Computed values

At the r2SCAN meta-GGA level, B2GaO6Y (space group R-3) shows an energy of formation of -2.85 eV per atom.
At the r2SCAN meta-GGA level, Sc2HfAu3 (space group P21/m) (no spin) shows an energy of formation of -0.76 eV per atom.
At the r²SCANh level, C5Ga2Mg2N10 (space group P-1) shows an energy of formation of -0.31 eV per atom.
At the r2SCAN meta-GGA level, rock-salt dysprosium antimonide shows an energy of formation of -1.39 eV per atom.
According to r2SCAN meta-GGA, Pb4Ru4O13 (space group F-43m) has an energy of formation of -1.26 eV per atom.
According to r2SCAN meta-GGA, N3Nb3O (space group I-43m) has an energy of formation of -1.48 eV per atom.
According to r2SCAN meta-GGA, MnOSbSm (space group P4/nmm) has an energy of formation of -1.95 eV per atom.
According to HSE06 hybrid DFT, ILaMgO6 (space group P-31c) has an energy of formation of -1.88 eV per atom.
At the r²SCAN+rVV10 level, CuAgAsP3 (space group P21) shows an energy of formation of -0.04 eV per atom.
At the r2SCAN meta-GGA level, Cs4Se4V (space group P-421c) shows an energy of formation of -1.26 eV per atom.
At the r²SCAN+D4 level, alpha-GeTe (space group R3m) shows an energy of formation of -0.04 eV per atom. Experiment gives GeTe (R3m) a formation enthalpy of -7.8 kcal/mol (298 K).
According to r²SCAN+rVV10, CdOPb2 (space group I4/mmm) has an energy of formation of -0.61 eV per atom.
According to r²SCAN+rVV10, Bi6GaSb3Sr11 (space group Iba2) has an energy of formation of -1.13 eV per atom.
At the r2SCAN meta-GGA level, ScZr2Nb5Cu4 (space group P4/mmm) shows an energy of formation of -0.09 eV per atom.
At the GGA-PBEsol level, Hg2IP (space group I-42d) shows an energy of formation of -0.10 eV per atom.
At the r2SCAN meta-GGA level, Ge3Mg2Sr2 (space group Cmcm) shows an energy of formation of -0.55 eV per atom.
According to r²SCAN+rVV10, BiTeTh2 (space group P4/mmm) has an energy of formation of -0.99 eV per atom.
At the r2SCAN meta-GGA level, HfN6Re2W (space group Cmcm) shows an energy of formation of -0.77 eV per atom.
According to r2SCAN meta-GGA, C2CaN5Si4Ta (space group Cmc21) has an energy of formation of -1.02 eV per atom.
According to r²SCAN+rVV10, Al5MgSc2 (space group P4/mmm) has an energy of formation of -0.42 eV per atom.
At the r2SCAN meta-GGA level, AgF12Na6 (space group P-1) shows an energy of formation of -2.15 eV per atom.
At the r2SCAN meta-GGA level, HfN2Y (space group Fd-3m) shows an energy of formation of -1.99 eV per atom.
According to rev-vdW-DF2, AgTe2 (space group P-3m1) has an energy of formation of 0.01 eV per atom.
According to r²SCAN+rVV10, ZnSb2 (space group P41212) has an energy of formation of -0.05 eV per atom.